Calculated properties

Within optB88-vdW//rev-vdW-DF2, SiCH3(ads) → CH3(ads) + Si(ads) on Si-terminated NbSi2(10-12) (remark: not checked against measurements) is found to have a reaction energy (each species adsorbed separately) of 0.18 eV.
MoCl₅_ads + SiH₃_ads → MoCl₄_ads + SiH₃Cl_ads over Mo(111) was studied in optB88-vdW//rev-vdW-DF2 (remark: this method puts whole depositions too far uphill), where its reaction energy (each species adsorbed separately) equals 1.15 eV.
The reaction [C7H18NO2Si]* + Ru(tmm)(CO)3 → [C7H18NO2Si]Ru(tmm)(CO)2* + CO (Ru(tmm)(CO)3 = tricarbonyl(trimethylenemethane)ruthenium) at a full inhibitor layer of (3-aminopropyl)triethoxysilane (bound by APTES + H* → SiC7H18NO2* + C2H6O; 1.4 per nm²) on non-crystalline SiO₂ with 4.1 surface OH groups per square nanometer (1.45 nm² surface unit cell) was studied in HSE06-D3(BJ)//r2SCAN+rVV10 (remark: not checked against measurements; one patch of a glass that a learned potential made; other bonds change too; the slab has a lower form), where its reaction energy (from the separated reactants to the adsorbed products) equals 0.22 eV and its reaction energy (from the separated reactants to the separated products) equals 0.23 eV.
Within r2SCAN+rVV10//rev-vdW-DF2, the elementary step cyclo[CH(O)CHCH₂CH₂CHCH]* → cyclo[CH(O)CHCH₂CHCHCH]* + H* on the Ir(211) surface (remark: not checked against measurements) is found to have a reaction energy (each species adsorbed separately) of -0.89 eV.
The reaction Al-N + NH3 → Al-NH2 + H-N of one molecule with one Al-N bond in AlN glass (one representative scissile bond (1.84 Å), attacked Al centre bound to 4 N, leaving-group N bound to 4 Al at 85°, 126° and 129° to the scissile bond) was studied in rev-vdW-DF2 on r2SCAN+rVV10 geometries (remark: the same calculation in r2SCAN+rVV10 missed its lab check on reaction energies; a learned potential made the glass; other bonds change too; the search is unsure in glasses with a metal; the attacked bond doesn't fully break; includes a lasting rearrangement of the glass), where its reaction energy (from the free gas and the empty glass, negative if favourable) equals 2.22 eV.
The reaction O-H* + Ru(EtCp)2 → O-Ru(EtCp)* + EtCpH (Ru(EtCp)2 = bis(ethylcyclopentadienyl)ruthenium) at a full inhibitor layer of trimethoxy(propyl)silane (bound by Si(nPr)(OMe)3 + H* → SiC5H13O2* + CH4O; 2.0 per nm²) on amorphous WO3 with 4.1 OH per nm² (a model of tungsten's native oxide) (1.46 nm² cell) was studied in r2SCAN+rVV10 (remark: not checked against measurements; a surface atom is drawn up, over an unknown barrier; one patch of a glass that a learned potential made), where its reaction energy (from the separated reactants to the adsorbed products) equals 2.38 eV and its reaction energy (from the separated reactants to the separated products) equals 2.56 eV.
The reaction SiH2Cl* + H* → SiH2* + HCl(g) (elimination from an adsorbed fragment; the group's Cl leaves with the other site's H, and its Si atom bonds to that site) at two neighbouring top atoms (C-SiH2Cl and C-H) on H-terminated 4H-SiC(000-1) (except at the reaction site) (0.98 nm² surface cell) was studied in HSE06-D3(BJ)//r2SCAN+rVV10 with a ωB97M-V cluster correction (remark: not checked against measurements), where its reaction energy (to the separated products) equals 2.93 eV, its reaction energy (to the adsorbed products, before desorption) equals 2.64 eV and its desorption energy of the gaseous product equals 0.29 eV.
Ir–ligand bond breaking in Ir(CH₃CH(CH₂)CH₃)(CO)₃* to produce Ir(CO)₃* + CH₃CH(CH₂)CH₃* on the Al/Ir-terminated IrAl(110) slab was studied in rev-vdW-DF2 (remark: this method puts whole depositions too far uphill), where its reaction energy (each species adsorbed separately) equals -0.13 eV.
the reaction CH2CHC(CCH)CHC* + O* → CHCHC(CCH)CHC* + OH* on Ru(10-15) was studied in rev-vdW-DF2 (remark: not checked against measurements), where its reaction energy (each species adsorbed separately) equals 0.34 eV.
CHNH(ads) → CNH(ads) + H(ads) on HfSi(210) (Si termination, b < c < a setting) was studied in optB88-vdW//rev-vdW-DF2 (remark: not checked against measurements), where its reaction energy (each species adsorbed separately) equals 0.42 eV.
CH₄(ads) → CH₃(ads) + H(ads) on Si-terminated Mo₃Si(110) was studied in optB88-vdW//rev-vdW-DF2 (remark: not checked against measurements), where its reaction energy (each species adsorbed separately) equals 0.30 eV.
Within r2SCAN+rVV10//rev-vdW-DF2, the decomposition of surface-bound SiBr(CH₃)₃ to surface-bound Si(CH₃)₃ and bromine adatom on W(110) (remark: not checked against measurements) is found to have a reaction energy (each species adsorbed separately) of -1.99 eV.
Within optB88-vdW//rev-vdW-DF2, the reaction AlH2(Cp)* → AlH2* + (Cp)* on Al/Ni-terminated NiAl(110) (remark: this method puts whole depositions too far uphill) is found to have a reaction energy (each species adsorbed separately) of 0.34 eV.
The reaction Ge-H* + GeCl4 → Ge-GeCl3* + HCl on H-capped germanium (100)-(2×1) surface, one H on each atom of the dimers (1.28 nm² surface unit cell) was studied in r2SCAN+rVV10 (remark: not checked against measurements), where its reaction energy (from the separated reactants to the separated products) equals -0.45 eV.
the reaction Si2* → 2 Si* on Al-terminated RuAl(100) was studied in rev-vdW-DF2 (remark: not checked against measurements), where its reaction energy (each species adsorbed separately) equals 0.11 eV.
the elementary step SiClN(CH₃)₂* → SiN(CH₃)₂* + Cl* over the silicon-terminated (021) facet of C49-phase TiSi₂ (axis convention a < c < b) was studied in RPBE//rev-vdW-DF2 (remark: not checked against measurements), where its reaction energy (each species adsorbed separately) equals -0.55 eV.
Within ωB97M-V//r2SCAN+rVV10, the reaction Mo(cht)(CO)3 → Mo(cht)(CO)2* + CO (Mo(cht)(CO)3 = tricarbonyl(cycloheptatriene)molybdenum) at a full inhibitor layer of acetylacetone (enol) (bound by Hacac + OH* → C5H7O2* + H2O; 3.6 per nm²) on non-crystalline Al₂O₃ with 7.2 surface OH groups per square nanometer (1.11 nm² surface unit cell) (remark: not checked against measurements; a surface atom is drawn up, over an unknown barrier; one patch of a glass that a learned potential made; the slab has a lower form) is found to have a reaction energy (from the separated reactants to the adsorbed products) of 1.10 eV and a reaction energy (from the separated reactants to the separated products) of 1.46 eV.
the reaction Ti(CH3NCH2)(N(CH3)2)Cl2* → Ti(N(CH3)2)Cl2* + CH3NCH2* on Al-terminated γ-TiAl(110) was studied in RPBE//rev-vdW-DF2 (remark: this method puts whole depositions too far uphill), where its reaction energy (each species adsorbed separately) equals 0.01 eV.
The etch step *Cu + *I → CuI(g) (the Cu is an adatom, and takes I from the terrace) on Cu(111) whose terrace holds 1.1 I atoms per nm² (surface unit cell of 0.88 nm²) was studied in rev-vdW-DF2//r2SCAN+rVV10 (remark: not checked against measurements), where its reaction energy (to the separated products) equals 2.50 eV, its reaction energy (to the adsorbed products, before desorption) equals -0.08 eV and its desorption energy of the gaseous product equals 2.58 eV.
the decomposition of surface-bound CH₃CH₂OH to surface-bound CH₃CH₂O and hydrogen adatom on Rh(111) was studied in rev-vdW-DF2 (remark: not checked against measurements), where its reaction energy (each species adsorbed separately) equals -0.24 eV.
Within ωB97M-V//r2SCAN+rVV10, the reaction O-H* + MoO2Cl2 → O-MoO2Cl* + HCl on hydroxylated monoclinic ZrO₂ (-111) surface with a bridging OH density of 4.5 nm⁻² (1.33 nm² surface unit cell) (remark: not checked against measurements) is found to have a reaction energy (from the separated reactants to the adsorbed products) of -2.52 eV, a reaction energy (from the separated reactants to the separated products) of -1.94 eV and a desorption energy of the gaseous product of 0.59 eV.
CH₂OH(a) → CHOH(a) + H(a) on the Si-terminated (112) face of the tetragonal polymorph of MoSi₂ was studied in r2SCAN+rVV10//rev-vdW-DF2 (remark: not checked against measurements; the surface itself rearranges), where its reaction energy (each species adsorbed separately) equals 0.16 eV.
Within rev-vdW-DF2, cyclo[CH(SiCl₃)CHCHCHCH]* → C5H5* + SiCl₃* on the Si-terminated PtSi(011) surface (b < a < c) (remark: not checked against measurements) is found to have a reaction energy (each species adsorbed separately) of 0.00 eV.
Ti(C₆H₆)(NH₃)* → Ti(NH₃)* + C₆H₆* on N/Ti-terminated TiN(100) was studied in optB88-vdW//rev-vdW-DF2 (remark: this method puts whole depositions too far uphill), where its reaction energy (each species adsorbed separately) equals 1.43 eV.